Calculated properties

amorphous InGaZnO4, O atom (bonded to 1 In and 2 Zn; 3.62 Å from the defect) at interstitial H (charge +1; as a hydroxyl; nearest metals Zn at 2.5 Å, Ga at 2.5 Å, In at 2.6 Å, Zn at 2.6 Å and In at 2.9 Å)
functional: LAK on r2SCAN geometries
remark: such values missed their lab check; a learned potential made the glass; includes a lasting rearrangement of the glass
¹⁷O quadrupolar coupling constant C_Q: 5.94 MHz